Task: estimate the HSE06+D3(BJ) result for Sb$_{Te}$ (site 3 of 8) in HfZr$_{2}$PtTe$_{8}$ (space group #156) (substituted fraction x = 1/32).
Answer: density of states within about 0.4 eV of the Fermi energy 0.195 states/eV per atom

Q: What does HSE06 give for the (101) facet of CsPbCl$_{2}$Br (space group #127) (thickness t = 9.4 Å)?
A: The E$_{vac}$ − E$_{CBM}$ is 2.4 eV.

Q: What does r2SCAN give for V4NiGa (space group Cmmm)?
A: The cell volume per atom is 13 Å³/atom.

Task: estimate the TM result for Mo$_{Ta}$ in TaCoSi (space group #216) (substituted fraction x = 1/8) (remark: doubtful: the moment doesn't fit the electron count, so bands are partly filled on this k-mesh).
Answer: net spin magnetization integrated over the cell 0.553 Bohr magnetons and largest on-site spin moment 0.067 Bohr magnetons